According to LDA, NiRu<sub>3</sub> (#25) has a theoretical E<sub>gap</sub> of 0.0 eV.

At the vdW-DF2 level, Ga<sub>2</sub>AlIn<sub>2</sub>P<sub>4</sub>As (#8) (+2.4% axial strain in the [100] direction) shows a theoretical minimum direct band gap of 0.745 eV.

At the r²SCAN level, Ti<sub>2</sub>VTaSe<sub>8</sub> (#2) shows a net spin moment of 0.2 Bohr magnetons per atom.

According to PET-OMAD-S (machine-learned potential), Hf<sub>2</sub>Sc<sub>3</sub>N<sub>4</sub> (#166) has an E<sub>form</sub> of -1.9 eV atom⁻¹.

At the r²SCAN level, ordered Ge<sub>0.5</sub>Si<sub>0.5</sub>O<sub>2</sub> (#109) (remark: without LO-TO splitting) shows a highest Γ-point phonon frequency of 914 cm^-1.

According to rSCAN, PbCuAgY (#216) has a N(E) within ~0.2 eV of E<sub>F</sub> of 0.327 states/eV per atom and an average Fermi velocity of 8.803 10⁵ m/s.

According to r²SCAN+D3(BJ), O1-nickel dioxide (#164) (+3% axial strain in the [0001] direction) has a theoretical minimum direct band gap of 1.617 eV.

At the r²SCAN level, MoNi9As2 (P4/mmm) shows an E<sub>form</sub> of -0.1 eV atom⁻¹.